Simulation summary

According to DFT-r2SCAN, Pd3Se2 [R32] (under 2.5 GPa pressure) has a DOS within ~0.2 eV of EF of 0.354 states/eV per atom.
At the DFT-PBEsol level, Sc4AsSb2Bi [P2/m] (-3.6% biaxial strain in the (001) plane) shows a DOS within ~0.2 eV of EF of 0.216 states/eV per atom, an E_strained − E_unstrained of 20.65 meV atom⁻¹ and an average in-plane stress (tensile positive) of -3.973 GPa.
At the r2SCAN+D3(BJ)-ATM level, ZrNbWPd [Immm] (uniaxial [010] strain of +2%) shows a DOS within ~0.2 eV of EF of 0.801 states/eV per atom, an E_strained − E_unstrained of 3.225 meV atom⁻¹ and an axial stress under uniaxial loading (tensile positive) of 2.902 GPa.
According to DFT (LDA), CrSi2-type niobium digermanide (remark: doubtful: the average over energy may be far from the value at the Fermi level itself, and can even change the other way) has a DOS within ~0.2 eV of EF of 0.408 states/eV per atom.
According to DFT-HSE06, MgCuZn2 [I-4m2] has a DOS within ~0.2 eV of EF of 0.202 states/eV per atom and a Fermi-surface average of vF of 12.91 10⁵ m/s.
According to SG4, Ba2AlAu [P3m1] has a DOS within ~0.2 eV of EF of 1.129 states/eV per atom, a Fermi-surface average of vF of 2.548 10⁵ m/s, an isotropically averaged Drude plasma energy of 2.579 eV, a basal-plane Drude plasma energy ħω_p of 2.719 eV, a c-axis Drude plasma frequency of 2.275 eV and an orientationally averaged ρλ figure of merit of 22.56 10⁻¹⁶ Ω m².
According to DFT-PBEsol, Zr6CoSe2 [P-62m] has a DOS within ~0.2 eV of EF of 0.634 states/eV per atom, a G_VRH of 71.00 GPa, a Young's modulus E in the Hill approximation of 181.0 GPa, a c11 of 222.1 GPa, a c12 of 85.72 GPa and a c13 of 92.25 GPa.
According to rev-vdW-DF2, Lu3AlC [Pm-3m] (same cell size and shape as Sc3AlC) has a DOS within ~0.2 eV of EF of 0.238 states/eV per atom.
According to rVV10, HfZr2Se3Te3 [P3m1] (at 4.5 GPa) has a DOS within ~0.2 eV of EF of 0.291 states/eV per atom.
At the N12 level, ZrHfZn [I4mm] (same cell size and shape as ZrTiZn) shows a DOS within ~0.2 eV of EF of 0.925 states/eV per atom and a Fermi-surface average of vF of 3.388 10⁵ m/s.
According to DFT (LDA), Sc2Ir3Ga [R-3m] (same cell size and shape as Y2Ir3Ga) has a DOS within ~0.2 eV of EF of 0.697 states/eV per atom.
At the vdW-DF3-opt1 level, Ta3Al2Si4 [C2] shows a DOS within ~0.2 eV of EF of 0.201 states/eV per atom.
At the DFT-HSE06 level, Ba2PdPtGe6 [Amm2] shows a DOS within ~0.2 eV of EF of 0.305 states/eV per atom.
At the DFT-r2SCAN level, CaZnGa2 [R-3m] shows a DOS within ~0.2 eV of EF of 0.323 states/eV per atom, a Fermi-surface average of vF of 7.741 10⁵ m/s, an isotropically averaged Drude plasma energy of 5.310 eV, a basal-plane Drude plasma energy ħω_p of 5.697 eV, a c-axis Drude plasma frequency of 4.437 eV and an orientationally averaged ρλ figure of merit of 15.07 10⁻¹⁶ Ω m².
According to MS-B86bl, ZrTa2N [P4/nmm] has a DOS within ~0.2 eV of EF of 0.630 states/eV per atom.
According to BLYP, TiFeCoSi [F-43m] has a DOS within ~0.2 eV of EF of 0.492 states/eV per atom, a Fermi-surface average of vF of 2.218 10⁵ m/s, a degree of spin polarisation around EF of 96.82 % and a max. atomic spin moment ms of 0.601 Bohr magnetons.
At the vdW-DF level, Ni3Cu [P4/mmm] shows a DOS within ~0.2 eV of EF of 1.290 states/eV per atom, a Fermi-surface average of vF of 2.344 10⁵ m/s, a degree of spin polarisation around EF of -72.24 % and a max. atomic spin moment ms of 0.606 Bohr magnetons.
According to DFT-HSE06, Zr6MoSn [Pm-3] has a DOS within ~0.2 eV of EF of 1.188 states/eV per atom.
According to DFT-r2SCAN, Ni5Si [Cmmm] has a DOS within ~0.2 eV of EF of 0.787 states/eV per atom, a degree of spin polarisation around EF of -51.86 % and a max. atomic spin moment ms of 0.445 Bohr magnetons.
According to DFT (LDA), HfTa2Ge2Si4 [C222] has a DOS within ~0.2 eV of EF of 0.218 states/eV per atom.
At the DFT-r2SCAN level, Ni5SiAs [P4/mmm] shows a DOS within ~0.2 eV of EF of 0.554 states/eV per atom.
At the OFR2 level, PdNiTe4 [P2/m] (+2.25% shear, axes [001] and [010]) shows a DOS within ~0.2 eV of EF of 0.486 states/eV per atom.
At the HISS level, TiVC [Cmmm] shows a DOS within ~0.2 eV of EF of 0.390 states/eV per atom.
According to PBEsol+SOC, AuGaO2 [P6_3/mmc] has a DOS within ~0.2 eV of EF of 0.089 states/eV per atom.
At the HISS+SOC level, InAu2Al [P4/mmm] shows a DOS within ~0.2 eV of EF of 0.333 states/eV per atom and a Fermi-surface average of vF of 10.72 10⁵ m/s.
According to DFT-r2SCAN, SrYIn4 [I-4m2] has a DOS within ~0.2 eV of EF of 0.557 states/eV per atom.
At the LDA (VWN) level, palladium [Fm-3m] (uniaxial [110] strain of +1.2%) shows a DOS within ~0.2 eV of EF of 2.268 states/eV per atom, a Fermi-surface average of vF of 2.894 10⁵ m/s, an isotropically averaged Drude plasma energy of 7.294 eV and an orientationally averaged ρλ figure of merit of 4.109 10⁻¹⁶ Ω m². Experiment gives unstrained Pd (Fm-3m) a plasma energy of 5.67 eV (from infrared Drude fit, optical).
At the r2SCAN+SOC level, Hf2Ta2C3N [Pmmm] shows a DOS within ~0.2 eV of EF of 0.209 states/eV per atom.
At the DFT-r2SCAN level, FeNi2Te4 [C2/m] (under 2.5 GPa pressure) (remark: doubtful: the average over energy may be far from the value at the Fermi level itself, and can even change the other way) shows a DOS within ~0.2 eV of EF of 0.702 states/eV per atom.
According to DFT (LDA), Si2Se [Cmcm] (at 2 GPa) has a DOS within ~0.2 eV of EF of 0.053 states/eV per atom.
According to r2SCAN+rVV10, Sr2RuGa [R3m] ((0001) biaxial strain, ε = +0.75%) has a DOS within ~0.2 eV of EF of 0.795 states/eV per atom, a Fermi-surface average of vF of 3.853 10⁵ m/s, an E_strained − E_unstrained of 1.292 meV atom⁻¹ and an average in-plane stress (tensile positive) of 0.833 GPa.
At the mBEEF level, Nb5Mo3 [P4/mmm] (under 6 GPa pressure) shows a DOS within ~0.2 eV of EF of 0.671 states/eV per atom.